Calculated properties

Task: estimate the Boltzmann equation in r2SCAN result for kesterite-type Ag₂ZnGeSe₄ (temperature: 300).
Answer: r2SCAN BTE lattice thermal conductivity at 300 K, averaged over x, y and z 0.56 W/mK, minimum over directions of the lattice thermal conductivity κ_l at 300 K from r2SCAN Boltzmann transport 0.49 W/mK, ratio of maximum to minimum directional lattice thermal conductivity at 300 K from the Boltzmann transport equation with the r2SCAN functional 1.22, mean relative phonon linewidth at 300 K (BTE, r2SCAN) 5.91 % and proportion of κ_L due to wave-like phonon tunnelling at 300 K (Boltzmann equation, r2SCAN) 23.62 %

Task: estimate the Boltzmann equation in r2SCAN result for Ba₄ZrSb₄ (space group No. 2) (temperature: 300).
Answer: r2SCAN BTE lattice thermal conductivity at 300 K, averaged over x, y and z 0.46 W/mK, minimum over directions of the lattice thermal conductivity κ_l at 300 K from r2SCAN Boltzmann transport 0.37 W/mK, ratio of maximum to minimum directional lattice thermal conductivity at 300 K from the Boltzmann transport equation with the r2SCAN functional 1.46, average frequency-normalised phonon broadening at 300 K at the r2SCAN level 3.3 % and relative coherence contribution to the lattice thermal conductivity at 300 K (r2SCAN) 31 %